[DFT (r2SCAN)] DyCoIn5 [No. 123], (112) facet, top layer 2 In, then DyCoIn: surface energy σ = 0.90 J/m²
[r2SCAN+rVV10 with HSE06 band edges] GeO [No. 29], vacant O site (Va(O)), in the growth limit that most favours this defect (remark: further charges may be stable): formation energy with the Fermi level at midgap = 1.42 eV
[r2SCAN with HSE06 band edges] In2Ti2O7 [No. 12], Co replacing In (Co(In)), in the growth limit that most favours this defect (remark: further charges may be stable): defect formation energy at the valence band maximum (q = +2) = -0.92 eV, defect formation energy at the valence band maximum (q = +1) = 0.02 eV, defect formation energy at the valence band maximum (q = 0) = 1.26 eV, defect formation energy at the valence band maximum (q = -1) = 3.80 eV, defect formation energy at the valence band maximum (q = -2) = 9.03 eV
[r2SCAN+U] Ba2La2CoTe2O12 [No. 148], (01-12) facet, top layer LaO, then O: perpendicular relaxation of the outermost lanthanum atoms away from the slab's central plane = -0.19 Å, perpendicular relaxation of the outermost oxygen atoms away from the slab's central plane = -0.25 Å
[hybrid DFT (HSE06)] alpha-quartz SiO2 [No. 154], Sn-Ga pair (Sn(Si)–Ga(Si)) (remark: some electrons of Ga_Si–Sn_Si(-2) may be the host's own): pairing energy for Ga(Si) (q = -1) + Sn(Si) (q = -1) ⇌ (Ga(Si)-Sn(Si)) (q = -2) (energy released on pairing) = -1.02 eV
[DFT (r2SCAN)] Ba2Ag2NiO2Se2 [No. 139], neutral vacant Se site (Va(Se)), selenium-rich environment: formation energy of the unrelaxed defect = 2.74 eV, change in net magnetic moment = 0.0 μB
[DFT (r2SCAN)] Ca5Zn3 [No. 140], (110) facet, top layer 2 Ca, then Ca2Zn2 and, on the other side, top layer Zn, then Ca4Zn2: average surface energy = 0.70 J/m², isotropic part of the mean tensile surface stress = 0.2 N/m
[hybrid DFT (HSE06)] HgZn3Te4 [Pmn21], (110) surface, ending in ZnTe over Te, from the bulk band edges: ionization potential (IP) = 5.45 eV
[r2SCAN+rVV10 with HSE06 band edges] Sr4SbAsO [No. 107], Li replacing Sr (Li(Sr)), Wyckoff position 4b at (0, 0.5, 0.16) (remark: further charges may be stable): no-phonon line energy for electron trapping by the defect in charge state 0 = 1.59 eV, Franck-Condon shift dFC for capture of an electron by a center of charge 0 = 0.36 eV, average vibrational quantum for electron capture by a centre of charge 0 = 25 meV, Huang–Rhys factor S (lower bound, electron capture, q = 0) = 14.4, classical barrier height Eb for radiationless electron capture at defect charge 0 = 1.03 eV, peak photon energy emitted if electron capture by the 0 charge state is radiative = 1.22 eV
[hybrid DFT (HSE06)] perovskite LaLuO3, (001) facet, top layer 2 O, then O, from the bulk band edges: electron affinity (EA) = -0.44 eV
[r2SCAN with HSE06 band edges] LaCuOS [No. 129], vacant La site (Va(La)), in the growth limit that most favours this defect (remark: further charges may be stable): formation energy with the Fermi level at midgap = 0.99 eV
[DFT (r2SCAN)] ScIn(AsO4)2 [No. 119], (110) facet, top layer 2 O, then InAs, from the bulk band edges: ionization potential (IP) = 8.47 eV